DFT results

Hf(NMe2)4 adsorbed on fluorinated monoclinic ZrO2(-111), with 18.0 F per nm² (adsorbed without dissociation, 0.75/nm²) was studied in r2SCAN+rVV10 (remark: the surface is metastable, as it has a lower form; a bond of the surface opens), where its shortest bond from adsorbate N to surface Zr equals 2.22 Å, its shortest bond from adsorbate Hf to surface F equals 2.22 Å, its largest change in Hf-N bond length on adsorption equals 0.349 Å, its largest change in C-N bond length on adsorption equals 0.034 Å and its largest change in C-H bond length on adsorption equals -0.014 Å.